- migration of the B atom from a deeper site toward the Si-terminated (011) surface of PtSi, in the b < a < c setting, B surface density 1.3 atoms/nm², from the most stable site in the top 2.37 Å to the most stable adsorbed site: RPBE + harmonic transition-state theory on rescaled rev-vdW-DF2 geometries and vibrations (remark: not checked against measurements; a host atom moved far off its site; a lower route may have been missed; the saddle leads to a state with a displaced host atom) log10 k (k in s⁻¹) at 200 °C 6.1, log10 k (k in s⁻¹) at 300 °C 7.4, log10 k (k in s⁻¹) at 400 °C 8.3